Formula & Space group & Functional & Remark & net magnetic moment μ [Bohr magnetons per atom] \\
\hline
DyBi2O4Br & P4/mmm, tetragonal & r²SCAN & 4f moments left out & 0.0 \\
RbBaScBr6 & P2_1, monoclinic & r2SCAN+rVV10 & - & 0.0 \\
TlPbBi & P6_3mc, hexagonal & r2SCAN+rVV10 & - & 0.0 \\
Ti2InN & R-3m, rhombohedral & r²SCAN & - & 0.0 \\
FeRhIr4 & P4/mmm, tetragonal & r²SCAN & - & 0.0 \\
NbTeI & R3m, rhombohedral & r2SCAN+rVV10 & - & 0.0 \\
Nd2MgTi4O12 & Pm & r²SCAN & 4f moments left out & 0.0 \\
NaLiSn2Cl6 & R3, rhombohedral & r²SCAN & - & 0.0 \\
TaRhSi & Pnma, orthorhombic & r²SCAN & - & 0.0 \\
YNi2SiP & I4mm & r²SCAN & - & 0.0 \\
Zn2AlSbN4 & I-4, tetragonal & r²SCAN & - & 0.0 \\
CuHgSi3As5 & P1 & r²SCAN & - & 0.0 \\